Computed values

Crystal & Theory & Remark & Migration barrier of the pair of substitutional P and a vacancy on Ru sites (along [1-100]) [eV] & Migration barrier of the pair of substitutional P and a vacancy on Ru sites (along [22-4-3]) [eV] & Migration barrier of the P interstitial or interstitialcy (along [1-100]) [eV] & Migration barrier of the P interstitial or interstitialcy (along [22-4-3]) [eV] \\
\hline
grain-boundary diffusion of P along the (11-24)[1-100] symmetric tilt boundary of hcp Ru & RPBE & the same calculation in r2SCAN missed its lab check & 1.81 & 1.33 & 2.34 & 2.08 \\